Simulation summary

Calculations on BaCa4Pt2In (I4/mcm, tetragonal) with r²SCAN yield a surface energy γ of the lowest-energy face in its most stable termination of 0.47 J m⁻² and a WF of the most easily formed facet in its most stable termination of 2.27 eV.
With the study of doping limits (r2SCAN+rVV10, against HSE06's band edges), we obtain for Ga2SnGeTe2 (R3m) a p-type doping limit above the VBM of -0.70 eV and an n-type Fermi-level pinning position below the conduction band edge of 0.36 eV.
Calculations on CdGe2O5 (Pbam, orthorhombic) with the study of doping limits (r2SCAN, against HSE06's band edges) yield a p-type doping limit above the VBM of 1.62 eV and an n-type Fermi-level pinning position below the conduction band edge of -0.79 eV.
Calculations on CuZn2GaTe4(101) (I-42m, tetragonal) with r²SCAN yield a surface energy per unit area of 0.44 J m⁻².
With optB86b-vdW, we obtain for Ga3AlO4F4 (C2, monoclinic) a mass per unit volume of 4.76 g/cm3.
With PBEsol, we obtain for Na2Sn2(SO4)3 (I2_13, cubic) an average volume per atom of 14.2 Å^3/atom.
Calculations on RbMgSb (P4/nmm, tetragonal) with r²SCAN yield a mass per unit volume of 3.75 g/cm3, an energy above the convex hull of competing phases of -114 meV per atom and a cohesive energy of 2.41 eV atom⁻¹.
Calculations on Hf3NiAs7 (Pnma, orthorhombic) with r²SCAN yield an average volume per atom of 17.9 Å^3/atom.
With r²SCAN, we obtain for Y26Ni5Co9Si13I25(0001) (R3, rhombohedral) an adsorption energy of the undissociated H2 molecule with the r²SCAN meta-GGA of -0.55 eV.
Calculations on Co2PtGe4As2 (P21/c) with r²SCAN yield a bulk modulus K of 129 GPa.
With r²SCAN, we obtain for the (311) surface of Ta3WNi2N (Fd-3m) (no spin) a surface energy per unit area of 3.21 J m⁻².
Calculations on interstitial H in Sc3Zr3Ni2 (Amm2) with BEEF-vdW yield a M_tot(host cell + one H atom) − M_tot(host cell) of 0.00 Bohr magnetons.
Calculations on LiCuO2(100) (C2/m, monoclinic) with r2SCAN+U+rVV10 yield a surface energy per unit area of 0.31 J m⁻².
With r2SCAN+rVV10, we obtain for ZnNiF6 (R-3, rhombohedral) an average volume per atom of 10.7 Å^3/atom.
Calculations on the (0001) surface of Hf2W3Al (R-3m) with r²SCAN yield a surface energy per unit area of 2.50 J m⁻².
Calculations on Sc2O2Se (P-3m1) with HSE06 yield a calculated minimum direct energy gap of 2.92 eV and a calculated band gap including spin-orbit coupling of 1.95 eV.